1. α-quartz GeO2 (space group P3121), Hf on Ge's site next to a vacancy of O, charge +1, spin 1/2, about C1 symmetry, nucleus: O with 2 Ge at 1.74 to 1.75 Å, 3.36 Å from the atom with the most spin: HSE06 (remark: this charge is never the stable one) smallest-magnitude principal value of the ¹⁷O hyperfine tensor -5.76 MHz, intermediate-magnitude principal value of the ¹⁷O hyperfine tensor -5.80 MHz, ¹⁷O A-tensor eigenvalue of largest magnitude -8.18 MHz, core contribution to the ¹⁷O Fermi contact term 0.36 MHz
2. monoclinic HfO2 (space group P21/c), La on Hf's site next to Sn on Hf's site, charge 0, spin 1/2, about C1 symmetry, nucleus: O with 3 Hf at 2.05 to 2.12 Å, 2.7 Å from the atom with the most spin: HSE06 smallest-magnitude principal value of the ¹⁷O hyperfine tensor -0.84 MHz, intermediate-magnitude principal value of the ¹⁷O hyperfine tensor -1.00 MHz, ¹⁷O A-tensor eigenvalue of largest magnitude -14.4 MHz, core contribution to the ¹⁷O Fermi contact term 3.57 MHz
3. theta-Al<sub>2</sub>O<sub>3</sub>, vacancy–vacancy complex (Vac<sub>O</sub>–Vac<sub>O</sub>), charge +1, spin 1/2, on the O site with 3 Al at a mean 1.83 Å and the O site with 3 Al at a mean 1.79 Å, about C1 symmetry, nucleus: O with 3 Al at 1.76 to 1.84 Å, 3.47 Å from the atom with the most spin: HSE06 (remark: this charge is never the stable one) smallest-magnitude principal value of the ¹⁷O hyperfine tensor -13.2 MHz, intermediate-magnitude principal value of the ¹⁷O hyperfine tensor -13.2 MHz, ¹⁷O A-tensor eigenvalue of largest magnitude -20.8 MHz, core contribution to the ¹⁷O Fermi contact term 1.68 MHz
4. m-ZrO<sub>2</sub>, chlorine–niobium complex (Cl<sub>O</sub>–Nb<sub>Zr</sub>), charge 0, spin 1, on the O site with 3 Zr at a mean 2.09 Å, about C1 symmetry, nucleus: O with 3 Zr at 2.14 to 2.22 Å and 1 Nb at 2.18 Å, 2.18 Å from the atom with the most spin: HSE06 smallest-magnitude principal value of the ¹⁷O hyperfine tensor -0.86 MHz, intermediate-magnitude principal value of the ¹⁷O hyperfine tensor -3.99 MHz, ¹⁷O A-tensor eigenvalue of largest magnitude 4.15 MHz, core contribution to the ¹⁷O Fermi contact term 1.70 MHz
5. HfZrO4 (space group Pc), Y on Zr's site next to interstitial H, polar orthorhombic phase, Hf and Zr in alternate (001) planes, charge +1, spin 1/2, about C1 symmetry, nucleus: O with 2 Hf at 2.10 to 2.15 Å, 1 O at 2.34 Å and 1 Y at 2.40 Å, with the most spin: HSE06 (remark: a lower, rearranged state exists) smallest-magnitude principal value of the ¹⁷O hyperfine tensor 42.3 MHz, intermediate-magnitude principal value of the ¹⁷O hyperfine tensor 43.7 MHz, ¹⁷O A-tensor eigenvalue of largest magnitude -242 MHz, core contribution to the ¹⁷O Fermi contact term 81.5 MHz
6. β-Ga2O3 (space group C2/m), F on O's site next to Mg on Ga's site, charge +1, spin 1/2, on the O site with 3 Ga at a mean 1.91 Å and the Ga site with 6 O at a mean 2.00 Å, about C1 symmetry, nucleus: O with 3 Ga at 1.84 to 1.97 Å, 3.04 Å from the atom with the most spin: HSE06 smallest-magnitude principal value of the ¹⁷O hyperfine tensor 0.07 MHz, intermediate-magnitude principal value of the ¹⁷O hyperfine tensor 0.18 MHz, ¹⁷O A-tensor eigenvalue of largest magnitude -12.0 MHz, core contribution to the ¹⁷O Fermi contact term 3.18 MHz